Computed values

r2SCAN+rVV10 gives Pt_3 cluster adsorbed on Cu(111) (unreacted with the surface) (remark: this method missed its lab check) an energy of the heaped or upright form less the flat-lying form of 1.93 eV. r2SCAN+rVV10 gives a 3-atom Ir cluster on α-cristobalite SiO2(101) with 4.9 NH2 per nm² (unreacted with the surface) (remark: this method missed its lab check; may include a change of the surface itself; the surface is metastable, as it has a lower form) an energy of the heaped or upright form less the flat-lying form of 0.42 eV. r2SCAN+rVV10 predicts that a 4-atom Mo cluster on the bare m-HfO$_{2}$(-111) surface (unreacted with the surface) (remark: this method missed its lab check) has an energy of the heaped or upright form less the flat-lying form of -0.03 eV. HSE06+D3(BJ)//r2SCAN+rVV10 gives Cu cluster with 4 atoms on H-covered Si(110), at one H per top Si atom (unreacted with the surface) (remark: the same calculation in r2SCAN+rVV10 missed its lab check; rests on an intact structure that is metastable against reacting with the surface) an energy of the heaped or upright form less the flat-lying form of -0.42 eV. DFT-PBEsol gives an adsorbed aluminum cluster of 3 atoms on clean TiN(100) (unreacted with the surface) (remark: the same calculation in r2SCAN+rVV10 missed its lab check) an energy of the heaped or upright form less the flat-lying form of 1.05 eV. RPBE predicts that a 4-atom In cluster on bare NiSi(010), in the setting Pnma, whose b is the shortest axis (unreacted with the surface) (remark: the same calculation in r2SCAN+rVV10 missed its lab check; a larger cell may hold a lower, longer shape; the thin slab distorts; the surface is metastable, as it has a lower form) has an energy of the heaped or upright form less the flat-lying form of 0.85 eV. DFT-PBEsol gives Cu_5 on clean W-terminated WC(0001) (unreacted with the surface) (remark: the same calculation in r2SCAN+rVV10 missed its lab check) an energy of the heaped or upright form less the flat-lying form of 1.01 eV. HSE06+D3(BJ)//r2SCAN+rVV10 predicts that tungsten cluster (4 atoms) on α-phase Al$_{2}$O$_{3}$(0001) (fluorinated, 15.3 μ-F per nm²) (unreacted with the surface) (remark: the same calculation in r2SCAN+rVV10 missed its lab check; the flat form isn't level) has an energy of the heaped or upright form less the flat-lying form of -0.22 eV. r2SCAN+rVV10 predicts that Co_5 on clean β-Si$_{3}$N$_{4}$(0001) (unreacted with the surface) (remark: this method missed its lab check; an atom lies within the surface; the surface is metastable, as it has a lower form) has an energy of the heaped or upright form less the flat-lying form of 0.33 eV. DFT-PBEsol predicts that monolayer MoS$_{2}$ with an adsorbed Ti_2 cluster (unreacted with the surface) (remark: the same calculation in r2SCAN+rVV10 missed its lab check; rests on an intact structure that is metastable against reacting with the surface) has an energy of the heaped or upright form less the flat-lying form of 2.39 eV. rev-vdW-DF2 predicts that In_5/graphene (unreacted with the surface) (remark: the same calculation in r2SCAN+rVV10 missed its lab check) has an energy of the heaped or upright form less the flat-lying form of 0.01 eV. r2SCAN+rVV10 gives an adsorbed molybdenum cluster of 6 atoms on clean TiC(100) (unreacted with the surface) (remark: this method missed its lab check) an energy of the heaped or upright form less the flat-lying form of 1.52 eV. rev-vdW-DF2 gives an adsorbed rhodium cluster of 6 atoms on clean AlN(10-10) (unreacted with the surface) (remark: the same calculation in r2SCAN+rVV10 missed its lab check; a larger cell may hold a lower, longer shape; the flat form isn't level) an energy of the heaped or upright form less the flat-lying form of 0.34 eV. r2SCAN+rVV10 predicts that 4-atom Ir cluster on the Ir(111) surface (unreacted with the surface) (remark: this method missed its lab check; a larger cell may hold a lower, longer shape) has an energy of the heaped or upright form less the flat-lying form of 0.63 eV. DFT-PBEsol predicts that Rh_4 on 2D hexagonal BN (monolayer) (unreacted with the surface) (remark: the same calculation in r2SCAN+rVV10 missed its lab check) has an energy of the heaped or upright form less the flat-lying form of -1.38 eV. RPBE predicts that W_6 cluster adsorbed on Ru(0001) (unreacted with the surface) (remark: the same calculation in r2SCAN+rVV10 missed its lab check; a larger cell may hold a lower, longer shape) has an energy of the heaped or upright form less the flat-lying form of 0.83 eV.